Computed values

When interstitial Ir in baddeleyite-type hafnium oxide (minimum-energy configuration at every charge state) is calculated with DD-r2SCAN (remark: the supercell may bias an open shell's anisotropy; not checked against measurements), the linear strain dependence of the formation energy under in-plane biaxial tension on (001), defect charge +2, Fermi level pinned at the valence band edge is -169 meV/% and the formation energy change per unit tensile strain under [100] uniaxial stress, q = +2, EF at the valence band maximum is -41 meV/%.